Calculations on Hf<sub>2</sub>CoNi<sub>3</sub>Si<sub>4</sub> in C222, orthorhombic with SevenNet-0 (machine-learned potential) yield a formation enthalpy of -0.78 eV atom⁻¹.
Calculations on Zn4SSeTe2 in #156 with r2SCAN yield a formation enthalpy of -0.68 eV atom⁻¹.